Simulation summary

1. orthorhombic CoNi₃Si₈ [Pmmm], neutral v(Ni) defect (site 1 of 2), 24-atom cell: r2SCAN meta-GGA density of electronic states g(E) within roughly 0.4 eV on either side of the Fermi level 0.213 states/eV per atom
2. orthorhombic Co₃NiSi₈ [Pmmm], Pt(Co) defect (site 2 of 2), 1 in 6: DFT-LDA density of electronic states g(E) within roughly 0.4 eV on either side of the Fermi level 0.226 states/eV per atom
3. SnReS3Se [P3m1], Al substituting for Sn, 1 in 4: vdW-DF-cx density of electronic states g(E) within roughly 0.4 eV on either side of the Fermi level 0.410 states/eV per atom
4. BaNbS3 [P63/mmc], Zr substituting for Nb, 1 in 6: r2SCAN meta-GGA (remark: doubtful) density of electronic states g(E) within roughly 0.4 eV on either side of the Fermi level 0.182 states/eV per atom
5. orthorhombic Ta₂WMoSi₈ [Cmm2]: r2SCAN+rVV10 density of electronic states g(E) within roughly 0.4 eV on either side of the Fermi level 0.230 states/eV per atom
6. rhombohedral HfTiCO [R3m], neutral Ti(Hf) defect, 28-atom cell: DFT (PBE) density of electronic states g(E) within roughly 0.4 eV on either side of the Fermi level 0.381 states/eV per atom
7. orthorhombic Nb₂Si₃C₅ [Imm2], B(C) defect (site 3 of 3), 20% B: r2SCAN+D3(BJ)-ATM density of electronic states g(E) within roughly 0.4 eV on either side of the Fermi level 0.346 states/eV per atom
8. W3Mo5 [Pmmm]: DFT (PBEsol) density of electronic states g(E) within roughly 0.4 eV on either side of the Fermi level 0.571 states/eV per atom
9. cubic ScTaMo₄ [F-43m], W(Mo) defect, 25% W: revPBE density of electronic states g(E) within roughly 0.4 eV on either side of the Fermi level 0.541 states/eV per atom
10. C54 TiGe₂, Ta(Ti) defect, 8.33% Ta: r2SCAN meta-GGA density of electronic states g(E) within roughly 0.4 eV on either side of the Fermi level 0.342 states/eV per atom
11. cubic RbAsO₃ [Pm-3m]: DFT (PBE) density of electronic states g(E) within roughly 0.4 eV on either side of the Fermi level 0.305 states/eV per atom
12. tetragonal LiIrGa₂ [I4/mmm], under +1.5% of biaxial strain in the (001) plane: rSCAN density of electronic states g(E) within roughly 0.4 eV on either side of the Fermi level 0.361 states/eV per atom
13. CaF2-type CoSi₂, Zn(Co) defect, 1 in 8: AM05 density of electronic states g(E) within roughly 0.4 eV on either side of the Fermi level 0.241 states/eV per atom
14. monoclinic Co₃NiSi₂ [P2₁/m]: DFT-LDA density of electronic states g(E) within roughly 0.4 eV on either side of the Fermi level 0.851 states/eV per atom, VRH shear modulus G 114.1 GPa, E_VRH 298.9 GPa, Poisson's ratio ν_H in the Hill approximation 0.309, polycrystalline longitudinal sound velocity 7.198 km s⁻¹, aggregate shear-wave velocity V_S 3.781 km s⁻¹
15. hexagonal Pd₂Si, Al(Si) defect (site 2 of 2), 11.1% Al: rev-vdW-DF2 density of electronic states g(E) within roughly 0.4 eV on either side of the Fermi level 0.243 states/eV per atom
16. rock-salt LaSb: r2SCAN meta-GGA density of electronic states g(E) within roughly 0.4 eV on either side of the Fermi level 0.105 states/eV per atom
17. C40 NbSi₂ [P6₂22], vanadium atom occupying a niobium lattice site, 16.7% V: rev-vdW-DF2 density of electronic states g(E) within roughly 0.4 eV on either side of the Fermi level 0.345 states/eV per atom
18. trigonal Pt₃S₂Se₄ [P3m1], Br(Se) defect (site 4 of 4), 25% Br: PBE+D3(BJ) density of electronic states g(E) within roughly 0.4 eV on either side of the Fermi level 0.437 states/eV per atom
19. monoclinic TiNb₂TaC₄ [P2/m], neutral Nb(Ta) defect, 32-atom cell: DFT (PBEsol) density of electronic states g(E) within roughly 0.4 eV on either side of the Fermi level 0.338 states/eV per atom
20. NaCl-type InP: PBE+D2 (remark: doubtful) density of electronic states g(E) within roughly 0.4 eV on either side of the Fermi level 0.497 states/eV per atom
21. rhombohedral GeSb₂SeTe₃ [R3m], neutral Te(Sb) defect (site 2 of 2), 28-atom cell: r2SCAN meta-GGA density of electronic states g(E) within roughly 0.4 eV on either side of the Fermi level 0.354 states/eV per atom
22. hexagonal TaTiB₄ [P6/mmm]: DFT (PBEsol) density of electronic states g(E) within roughly 0.4 eV on either side of the Fermi level 0.243 states/eV per atom
23. monoclinic Si₄GeCSn₂ [Cm]: DFT (PBEsol) density of electronic states g(E) within roughly 0.4 eV on either side of the Fermi level 0.145 states/eV per atom, ΔH_mix relative to Si₂GeSn (Cm) and Si₂CSn (Cm) 9.774 meV atom⁻¹
24. φ-AgIn₂ [I4/mcm], neutral Nᵢ defect, 24-atom cell: DFT (PBE) density of electronic states g(E) within roughly 0.4 eV on either side of the Fermi level 0.396 states/eV per atom
25. cubic Co [Fm-3m], Fe(Co) defect, 1 in 27: DFT (PBEsol) density of electronic states g(E) within roughly 0.4 eV on either side of the Fermi level 1.115 states/eV per atom, DOS spin polarization near E_F -60.41 %, net μ_spin per cell 45.12 Bohr magnetons, maximum atom-resolved spin moment 2.546 Bohr magnetons
26. trigonal WSiC₂ [P3m1]: DFT (PBE) density of electronic states g(E) within roughly 0.4 eV on either side of the Fermi level 0.293 states/eV per atom
27. tetragonal InLiO [P4/mmm], neutral In(Li) defect, under -1.5% of biaxial strain in the (001) plane (on the ordered crystal's own axes), 24-atom cell: BLYP density of electronic states g(E) within roughly 0.4 eV on either side of the Fermi level 0.154 states/eV per atom
28. monoclinic In₂Ga₄AsSb₅ [Pm], neutral v(Ga) defect (site 2 of 4), 24-atom cell: r2SCAN meta-GGA density of electronic states g(E) within roughly 0.4 eV on either side of the Fermi level 0.302 states/eV per atom
29. tetragonal BaAl₄ [I4/mmm], neutral v(Ba) defect, 45-atom cell: DFT (PBEsol) density of electronic states g(E) within roughly 0.4 eV on either side of the Fermi level 0.295 states/eV per atom
30. hexagonal ZrN [P6₃/mmc]: LAK density of electronic states g(E) within roughly 0.4 eV on either side of the Fermi level 0.287 states/eV per atom
31. Mg3La3Tl2Ga [P-6]: DFT (PBEsol) density of electronic states g(E) within roughly 0.4 eV on either side of the Fermi level 0.455 states/eV per atom
32. monoclinic Ta₂VC₃ [C2/m], Mo(Ta) defect, 1 in 10: DFT-LDA density of electronic states g(E) within roughly 0.4 eV on either side of the Fermi level 0.432 states/eV per atom